According to r2SCAN+rVV10, K2AsS3 [C2/m] has an electron mass (along b) of 0.96 m_e, an electron mass (at 12° from [101]) of 0.98 m_e and an electron mass (at 6° from [10−1]) of 2.8 m_e.
According to r2SCAN+U+rVV10, KSrCoCl5 [C2/c] has a magnetisation of 0.14 T.